{"formula": "hydroxylated ZrO₂ (monoclinic) (1̄11), 4.5 bridging OH/nm^2", "case": "reaction O-H* + MoO2Cl2 → O-MoO2Cl* + HCl (first ligand exchange), lateral cell area of 1.33 nm²", "xc": "ωB97M-V//r²SCAN+rVV10", "remark": "r2SCAN+rVV10 missed its lab check on barriers", "ΔE‡ (from the adsorbed state) [eV]": 0.89, "apparent activation energy (TS relative to the separated reactants) [eV]": -1.83, "reverse activation energy from the adsorbed products [eV]": 0.45, "energetic span of the reaction path, desorption included (largest rise from any state to a later one) [eV]": 0.89}